Relaxed structures from a DFT study of Al(CH3)2 adsorbed on Al/Sc-terminated Al3Sc(111) precovered with 8.6 CH3 per nm²

They can include metastable forms and reference structures, such as a clean host or a free molecule. Learned potentials proposed many of the starting structures, and made any amorphous part.

A slab (Al49C12H36Sc16), relaxed in rev-vdW-DF2 with the first 32 atoms held:
113
Lattice="11.5808 0 0 -5.7904 10.0292 0 0 0 25" pbc="T T F"
Sc 0 0 6
Al 2.895 0 6
Sc 5.79 0 6
Al 8.686 0 6
Al -1.448 2.507 6
Al 1.448 2.507 6
Al 4.343 2.507 6
Al 7.238 2.507 6
Sc -2.895 5.015 6
Al 0 5.015 6
Sc 2.895 5.015 6
Al 5.79 5.015 6
Al -4.343 7.522 6
Al -1.448 7.522 6
Al 1.448 7.522 6
Al 4.343 7.522 6
Al 1.448 0.836 8.364
Al 4.343 0.836 8.364
Al 7.238 0.836 8.364
Al 10.133 0.836 8.364
Sc 0 3.343 8.364
Al 2.895 3.343 8.364
Sc 5.79 3.343 8.364
Al 8.686 3.343 8.364
Al -1.448 5.85 8.364
Al 1.448 5.85 8.364
Al 4.343 5.85 8.364
Al 7.238 5.85 8.364
Sc -2.895 8.358 8.364
Al 0 8.358 8.364
Sc 2.895 8.358 8.364
Al 5.79 8.358 8.364
Al 0.028 1.655 10.716
Sc 2.886 1.664 10.707
Al 5.801 1.67 10.743
Al 4.297 4.182 10.656
Al -2.889 6.654 10.745
Al 2.894 6.672 10.705
Al -4.378 9.18 10.719
Al 1.399 9.204 10.734
Al 4.334 9.211 10.719
Sc 8.701 1.676 10.777
Al -1.482 4.175 10.754
Al 1.421 4.184 10.754
Al 7.228 4.197 10.764
Sc -0.01 6.697 10.767
Sc 5.773 6.677 10.771
Al -1.462 9.222 10.752
Al 4.314 2.672 12.916
Al 4.213 7.413 13.019
Al -4.396 7.655 13.033
Al 3.008 9.982 13.028
Al 2.95 0.037 13.083
Al 1.472 2.428 13.14
Al 7.173 2.422 13.062
Al -1.399 2.637 13.103
Al 5.862 4.944 13.097
Al 0.094 5.019 13.059
Sc 2.869 5.039 13.077
Al -1.567 7.459 13.061
Al 1.389 7.684 13.051
Sc 5.783 10.016 13.106
Sc 5.754 0.049 13.172
Sc 8.672 5.015 13.214
C 9.731 0.012 14.91
C 3.874 6.448 14.895
C -4.891 8.503 14.925
C 3.741 0.127 15.03
C 6.646 1.788 14.981
C 9.66 3.263 15.044
C 0.987 5.066 14.959
C 6.703 5.105 15.026
C -1.897 6.737 15.01
C 0.989 8.441 14.972
H 10.688 0.527 15.131
H 3.899 5.35 15.068
H 5.715 1.257 15.221
H 2.006 4.689 15.164
H 0.863 9.509 15.214
H -4.821 9.588 15.151
H -2.799 6.188 15.32
H 9.015 0.651 15.443
H 3.836 1.147 15.444
H 6.445 2.776 15.414
H -1.894 4.311 15.38
H 7.59 4.551 15.372
H 4.787 6.756 15.415
H -4.012 8.093 15.442
H -1.143 9.628 15.373
H -1.025 2.824 15.517
H 8.802 2.784 15.526
H 0.332 4.347 15.482
H 5.875 4.583 15.532
H 0.919 6.015 15.508
H 6.741 6.103 15.477
H -1.046 6.255 15.501
H 3.036 6.829 15.492
H -2.029 7.709 15.509
H 0.216 7.903 15.534
H 5.817 8.141 15.48
H 1.949 8.233 15.465
H 3.966 9.086 15.453
H 7.428 1.333 15.603
H -2.842 9.642 15.594
Al 1.895 2.259 15.78
H 4.254 3.43 16.21
C 3.366 3.152 16.795
H -0.203 0.969 16.952
C 0.755 1.444 17.195
H 2.989 4.064 17.288
H 3.696 2.47 17.599
H 1.373 0.695 17.723
H 0.553 2.245 17.929

A slab (Al49C12H36Sc16), relaxed in rev-vdW-DF2 with the first 32 atoms held:
113
Lattice="11.5808 0 0 -5.7904 10.0292 0 0 0 25" pbc="T T F"
Sc 0 0 6
Al 2.895 0 6
Sc 5.79 0 6
Al 8.686 0 6
Al -1.448 2.507 6
Al 1.448 2.507 6
Al 4.343 2.507 6
Al 7.238 2.507 6
Sc -2.895 5.015 6
Al 0 5.015 6
Sc 2.895 5.015 6
Al 5.79 5.015 6
Al -4.343 7.522 6
Al -1.448 7.522 6
Al 1.448 7.522 6
Al 4.343 7.522 6
Al 1.448 0.836 8.364
Al 4.343 0.836 8.364
Al 7.238 0.836 8.364
Al 10.133 0.836 8.364
Sc 0 3.343 8.364
Al 2.895 3.343 8.364
Sc 5.79 3.343 8.364
Al 8.686 3.343 8.364
Al -1.448 5.85 8.364
Al 1.448 5.85 8.364
Al 4.343 5.85 8.364
Al 7.238 5.85 8.364
Sc -2.895 8.358 8.364
Al 0 8.358 8.364
Sc 2.895 8.358 8.364
Al 5.79 8.358 8.364
Al 5.797 1.639 10.745
Al -0.001 1.658 10.705
Al -1.496 4.189 10.734
Al 1.439 4.197 10.719
Al 4.308 4.166 10.719
Al -2.885 6.684 10.743
Al 2.923 6.67 10.715
Sc 5.781 6.679 10.707
Al -4.388 9.197 10.656
Sc 2.878 1.663 10.771
Sc 8.676 1.683 10.767
Al 7.223 4.208 10.752
Sc 0.015 6.691 10.777
Al -1.457 9.212 10.764
Al 1.413 9.19 10.755
Al 4.316 9.199 10.754
Al -4.372 7.687 12.916
Al 1.318 2.399 13.019
Al 4.29 2.641 13.034
Al 0.113 4.969 13.028
Al 8.78 0.005 13.059
Sc 11.555 0.025 13.077
Al 7.119 2.445 13.061
Al -1.506 2.669 13.05
Sc 2.888 5.002 13.106
Al 5.846 5.052 13.083
Al -1.513 7.437 13.061
Al 4.367 7.443 13.14
Al 1.496 7.652 13.103
Al -2.824 9.959 13.097
Sc 5.778 0.001 13.214
Sc 8.649 5.064 13.172
C 0.979 1.434 14.896
C 3.795 3.49 14.925
C 1.045 5.027 14.91
C 3.808 0.091 15.026
C 9.673 0.053 14.959
C 6.788 1.723 15.01
C -1.905 3.427 14.971
C 6.638 5.143 15.029
C -2.039 6.803 14.981
C 0.974 8.279 15.043
H 1.004 0.335 15.069
H 2.003 5.54 15.131
H -2.029 4.495 15.214
H 3.864 4.575 15.151
H -2.967 6.269 15.222
H 4.902 9.707 15.164
H 5.886 1.174 15.321
H 1.893 1.741 15.415
H 4.674 3.08 15.443
H 7.543 4.614 15.372
H 0.33 5.666 15.443
H 6.733 6.163 15.441
H -2.244 7.791 15.413
H 1 9.327 15.379
H -1.096 9.566 15.372
H 9.604 1.003 15.508
H 3.847 1.089 15.477
H 7.64 1.241 15.501
H 0.142 1.815 15.493
H 6.657 2.695 15.508
H 8.9 2.891 15.533
H 2.923 3.127 15.48
H -0.946 3.216 15.465
H 1.069 4.071 15.453
H 0.117 7.8 15.527
H 1.871 7.842 15.517
H 3.229 9.363 15.483
H -2.811 9.599 15.532
H 5.845 4.63 15.594
H -1.255 6.352 15.603
Al 4.787 7.277 15.781
H -4.431 8.441 16.211
C 6.261 8.165 16.796
H 2.676 6.01 16.952
C 3.643 6.467 17.195
H 5.885 9.079 17.288
H 6.589 7.484 17.601
H 4.251 5.704 17.714
H 3.457 7.265 17.937

A slab (Al49C12H36Sc16), relaxed in rev-vdW-DF2 with the first 32 atoms held:
113
Lattice="11.5808 0 0 -5.7904 10.0292 0 0 0 25" pbc="T T F"
Sc 0 0 6
Al 2.895 0 6
Sc 5.79 0 6
Al 8.686 0 6
Al -1.448 2.507 6
Al 1.448 2.507 6
Al 4.343 2.507 6
Al 7.238 2.507 6
Sc -2.895 5.015 6
Al 0 5.015 6
Sc 2.895 5.015 6
Al 5.79 5.015 6
Al -4.343 7.522 6
Al -1.448 7.522 6
Al 1.448 7.522 6
Al 4.343 7.522 6
Al 1.448 0.836 8.364
Al 4.343 0.836 8.364
Al 7.238 0.836 8.364
Al 10.133 0.836 8.364
Sc 0 3.343 8.364
Al 2.895 3.343 8.364
Sc 5.79 3.343 8.364
Al 8.686 3.343 8.364
Al -1.448 5.85 8.364
Al 1.448 5.85 8.364
Al 4.343 5.85 8.364
Al 7.238 5.85 8.364
Sc -2.895 8.358 8.364
Al 0 8.358 8.364
Sc 2.895 8.358 8.364
Al 5.79 8.358 8.364
Sc 2.874 1.645 10.705
Al 0.019 1.654 10.746
Al 5.793 1.675 10.739
Al -1.471 4.174 10.717
Al 1.449 4.194 10.718
Al 4.316 4.17 10.677
Al 7.22 4.196 10.736
Al -2.887 6.663 10.729
Al 2.91 6.69 10.707
Al -4.386 9.167 10.748
Al -1.445 9.22 10.723
Al 1.41 9.209 10.732
Al 4.347 9.232 10.744
Sc 8.679 1.683 10.779
Sc 0.003 6.689 10.751
Sc 5.775 6.673 10.789
Al 4.285 2.648 12.925
Al -1.448 2.662 13.032
Al 0.153 4.979 13.011
Al -1.54 7.444 13.012
Al 4.218 7.47 13.034
Al 1.398 7.687 13.048
Al -2.799 9.973 13.042
Al 1.441 2.425 13.079
Al 7.124 2.477 13.094
Al 5.854 4.921 13.149
Sc -2.882 5.019 13.129
Sc 2.899 5.048 13.062
Al 7.181 7.601 13.112
Al 3.003 10.008 13.062
Sc 0.009 0.009 13.198
Sc 5.767 0.042 13.157
C 3.802 0.259 14.939
C 9.565 3.418 14.926
C 1.173 4.905 14.884
C -1.93 6.601 14.905
C 3.833 6.645 14.928
C 9.595 0.001 15.006
C 0.972 1.736 15.021
C 6.741 1.775 15.037
H 2.108 4.32 15.035
C 0.83 8.31 14.967
H 3.675 5.572 15.136
C 6.785 8.245 15.065
H 4.845 0.486 15.2
H 8.61 3.935 15.157
H -2.887 6.099 15.156
H -0.016 8.972 15.213
H 10.54 0.477 15.312
H 3.286 1.148 15.318
H 1.045 0.691 15.363
H 6.773 0.725 15.373
H 5.808 2.191 15.449
H 9.45 2.456 15.444
H 0.457 4.277 15.428
H -1.133 6.049 15.421
H 4.799 6.856 15.417
H 0.503 7.378 15.443
H -2.034 7.558 15.439
H 5.877 8.772 15.395
H 8.84 0.613 15.517
H 0.071 2.175 15.465
H 1.815 2.224 15.533
H -1.246 3.967 15.48
H 1.286 5.822 15.475
H 3.059 7.168 15.509
H 6.693 7.246 15.526
H 1.689 8.685 15.54
H 3.777 9.047 15.489
H 7.58 2.218 15.596
H -3.944 8.723 15.559
H -2.253 9.452 15.605
Al 5.988 4.54 15.81
H 3.675 3.257 16.16
C 4.424 3.769 16.782
H 8.222 5.518 17.032
H 3.908 4.567 17.343
C 7.284 4.995 17.253
H 4.795 3.043 17.526
H 7.54 4.055 17.775
H 6.723 5.607 17.982

A slab (Al49C12H36Sc16), relaxed in rev-vdW-DF2 with the first 32 atoms held:
113
Lattice="11.5808 0 0 -5.7904 10.0292 0 0 0 25" pbc="T T F"
Sc 0 0 6
Al 2.895 0 6
Sc 5.79 0 6
Al 8.686 0 6
Al -1.448 2.507 6
Al 1.448 2.507 6
Al 4.343 2.507 6
Al 7.238 2.507 6
Sc -2.895 5.015 6
Al 0 5.015 6
Sc 2.895 5.015 6
Al 5.79 5.015 6
Al -4.343 7.522 6
Al -1.448 7.522 6
Al 1.448 7.522 6
Al 4.343 7.522 6
Al 1.448 0.836 8.364
Al 4.343 0.836 8.364
Al 7.238 0.836 8.364
Al 10.133 0.836 8.364
Sc 0 3.343 8.364
Al 2.895 3.343 8.364
Sc 5.79 3.343 8.364
Al 8.686 3.343 8.364
Al -1.448 5.85 8.364
Al 1.448 5.85 8.364
Al 4.343 5.85 8.364
Al 7.238 5.85 8.364
Sc -2.895 8.358 8.364
Al 0 8.358 8.364
Sc 2.895 8.358 8.364
Al 5.79 8.358 8.364
Al 0.019 1.633 10.654
Sc 2.902 1.677 10.707
Al 5.813 1.657 10.721
Al 1.438 4.198 10.744
Al 4.323 4.161 10.748
Al 7.258 4.208 10.748
Al 2.907 6.65 10.728
Al -1.452 9.229 10.722
Al 1.435 9.185 10.715
Al 4.347 9.206 10.711
Sc 8.699 1.672 10.769
Al -1.46 4.17 10.76
Al -2.876 6.662 10.752
Sc -0.015 6.706 10.778
Sc 5.784 6.68 10.767
Al -4.337 9.177 10.751
Al 1.309 2.423 12.906
Al 7.142 2.413 13.024
Al 4.223 7.407 13.041
Al 1.424 7.661 13.025
Al 3.043 9.988 13.023
Sc 5.799 0.016 13.107
Al 2.945 0.069 13.135
Al -1.427 2.626 13.096
Al 4.273 2.56 13.081
Al 0.09 5.021 13.069
Al 5.893 4.956 13.066
Al -1.591 7.508 13.1
Al -4.399 7.622 13.056
Sc 5.778 10.013 13.08
Sc -2.895 5.021 13.214
Sc 2.862 4.982 13.171
C 9.832 0.15 14.901
C 6.648 1.559 14.916
C 0.9 8.441 14.907
C 3.789 3.189 15.03
C 9.579 3.278 15.022
C 0.903 4.873 14.985
C 6.679 5.036 15.014
C 3.765 6.681 14.964
C -1.879 6.758 15.046
C 6.675 8.371 14.955
H 10.776 0.712 15.072
H 5.671 1.081 15.142
H -0.029 9.002 15.132
H 1.847 4.364 15.217
H 2.888 6.06 15.211
H -5.084 9.44 15.17
H 7.614 4.542 15.32
H 9.115 0.799 15.414
H 6.565 2.527 15.43
H 2.854 2.771 15.444
H 0.173 4.178 15.419
H 3.801 4.239 15.372
H -1.952 4.319 15.376
H -2.801 6.255 15.378
H 0.714 7.495 15.432
H 7.396 0.985 15.474
H -1.138 2.808 15.52
H 8.695 2.816 15.475
H 5.913 4.43 15.52
H 6.665 6.016 15.501
H -1.037 6.255 15.533
H 4.61 6.265 15.527
H 3.487 7.625 15.453
H -1.952 7.753 15.518
H 5.885 7.837 15.5
H -3.957 8.155 15.476
H 1.712 8.942 15.451
H 4.119 9.267 15.505
H 4.628 2.757 15.597
H 0.883 5.775 15.612
Al 2.88 0.532 15.774
H 0.672 1.971 16.202
C 1.364 1.35 16.787
H -0.727 9.426 16.948
C -1.639 9.984 17.193
H 0.771 0.561 17.284
H 1.784 1.982 17.589
H 4.452 0.859 17.753
H -2.225 9.369 17.899

A slab (Al49C12H36Sc16), relaxed in rev-vdW-DF2 with the first 32 atoms held:
113
Lattice="11.5808 0 0 -5.7904 10.0292 0 0 0 25" pbc="T T F"
Sc 0 0 6
Al 2.895 0 6
Sc 5.79 0 6
Al 8.686 0 6
Al -1.448 2.507 6
Al 1.448 2.507 6
Al 4.343 2.507 6
Al 7.238 2.507 6
Sc -2.895 5.015 6
Al 0 5.015 6
Sc 2.895 5.015 6
Al 5.79 5.015 6
Al -4.343 7.522 6
Al -1.448 7.522 6
Al 1.448 7.522 6
Al 4.343 7.522 6
Al 1.448 0.836 8.364
Al 4.343 0.836 8.364
Al 7.238 0.836 8.364
Al 10.133 0.836 8.364
Sc 0 3.343 8.364
Al 2.895 3.343 8.364
Sc 5.79 3.343 8.364
Al 8.686 3.343 8.364
Al -1.448 5.85 8.364
Al 1.448 5.85 8.364
Al 4.343 5.85 8.364
Al 7.238 5.85 8.364
Sc -2.895 8.358 8.364
Al 0 8.358 8.364
Sc 2.895 8.358 8.364
Al 5.79 8.358 8.364
Al -0.033 1.658 10.722
Al 5.769 1.671 10.744
Sc 8.684 1.663 10.707
Al 7.281 4.181 10.654
Al -2.904 6.676 10.711
Al 2.88 6.653 10.748
Al -4.342 9.209 10.715
Al -1.41 9.201 10.728
Al 1.453 9.219 10.748
Al 4.367 9.181 10.721
Sc 2.871 1.674 10.778
Al -1.431 4.182 10.751
Al 1.478 4.174 10.752
Al 4.344 4.194 10.76
Sc 0.002 6.695 10.767
Sc 5.797 6.674 10.769
Al 7.241 2.669 12.906
Al -4.234 7.413 13.024
Al -1.408 7.683 13.04
Al 4.376 7.651 13.024
Al -3.028 9.98 13.025
Al 8.604 0.034 13.081
Al 4.382 2.425 13.069
Al 10.098 2.429 13.136
Al 1.387 2.637 13.099
Al 5.697 4.937 13.096
Sc -2.887 5.034 13.081
Al -0.115 5.012 13.057
Al 1.55 7.462 13.066
Sc 5.781 10.013 13.107
Sc 5.801 0.044 13.171
Sc 2.89 5.011 13.213
C 1.826 0.014 14.907
C 7.681 6.453 14.901
C 4.869 8.506 14.915
C 7.817 0.137 15.029
C 4.917 1.796 14.985
C 1.892 3.262 15.046
C -1.017 5.077 14.955
C 4.846 5.108 15.022
C 1.873 6.741 15.014
C -1.008 8.442 14.964
H 0.874 0.535 15.133
H 7.667 5.354 15.073
H 4.795 9.591 15.141
H 5.83 1.232 15.217
H -2.032 4.697 15.171
H -0.91 9.512 15.211
H 2.768 6.178 15.319
H 2.551 0.65 15.432
H 7.714 1.156 15.443
H 5.155 2.775 15.418
H 1.867 4.312 15.378
H 3.969 4.544 15.376
H 6.76 6.749 15.414
H 3.99 8.093 15.43
H 1.124 9.632 15.371
H 0.994 2.828 15.518
H 2.748 2.784 15.533
H -0.356 4.363 15.477
H 5.685 4.595 15.52
H -0.949 6.029 15.5
H 4.803 6.105 15.475
H 1.017 6.264 15.501
H -3.071 6.843 15.506
H 2.017 7.707 15.52
H -0.225 7.919 15.526
H 5.741 8.146 15.473
H -1.965 8.209 15.453
H -3.99 9.089 15.451
H 4.126 1.363 15.612
H 2.821 9.655 15.594
Al 9.665 2.254 15.775
H 7.314 3.446 16.203
C 8.198 3.157 16.788
H 0.18 0.968 16.95
C -0.785 1.429 17.191
H 8.584 4.064 17.286
H 7.86 2.475 17.588
H 10.179 0.665 17.699
H -0.599 2.219 17.94
